Calculations on Al<sub>4</sub>B<sub>4</sub>N<sub>4</sub>AsP<sub>3</sub> [No. 187] with PET-OMAD-S (machine-learned potential) (remark: doubtful: it includes the strain energy of another functional's geometry) yield a ΔE<sub>mix</sub> vs. P-6m2 AlBNAs and P-6m2 AlBNP of -3.815 meV/atom.